bare CoSi2(111), ending in a Si-Co-Si trilayer, surface Si atom (bonded to 3 Co and 3 Si, and to Cl and Ta of the adsorbate; level with the adsorbate-free surface's top heavy atom; one of 2 alike) beside intact adsorbed TaCl5, coverage 0.91 per nm² by r²SCAN+rVV10 (remark: at best metastable, as a reacted form is lower) -> smallest bonded Si–Co distance 2.24 Å, longest Si–Co bond length 2.32 Å, minimum bond distance r_min(Si–Si) 2.56 Å, longest Si–Si bond length 2.61 Å, Si–Cl bond length to the adsorbate 2.20 Å, Si–Ta bond length to the adsorbate 3.13 Å